orthorhombic In4Au(110) (No. 68), 11.3 Å thick
functional: r2SCAN
surface energy: 0.53 J/m2

CdO (Fm-3m), (001) surface, 18.8 Å film
functional: PBEsol
surface energy: 0.68 J/m2
experimental value: CdO (Fm-3m): mean surface energy 0.5 J/m² (rough surface enthalpy from heat of dissolution of powder, heat of solution calorimetry)

rhombohedral PtPdTe2(11-20) (No. 160), 8.0 Å thick
functional: PET-MAD-S 1.6 (machine-learned potential)
surface energy: 0.67 J/m2

Sr2PbO4-type cadmium stannate(010), 14.9 Å thick
functional: PBEsol
surface energy: 0.96 J/m2

NiAs-type SnIr(10-10), 10.4 Å thick
functional: PET-OMat-S (machine-learned potential)
surface energy: 1.10 J/m2

C49 zirconium disilicide(110), 14.3 Å thick
functional: PBEsol
surface energy: 2.04 J/m2

zincblende aluminum phosphide(110), 7.8 Å thick
functional: SevenNet-l3i5 (machine-learned potential)
surface energy: 0.89 J/m2

orthorhombic SnCu3(100) (No. 59), 6.5 Å thick
functional: MACE-MPA-0 (machine-learned potential)
surface energy: 0.79 J/m2